DFT (r2SCAN) run on tetragonal Co1 Cu3 Sc4 in #123 finished: density of states within about 0.2 eV of the Fermi level = 0.644 states/eV per atom, spin polarisation near the Fermi level = 7.72 %, shear modulus (Hill average) = 47.80 GPa, Young's modulus (Hill average) = 123.0 GPa, elastic constant C11 = 156.6 GPa, elastic constant C12 = 63.62 GPa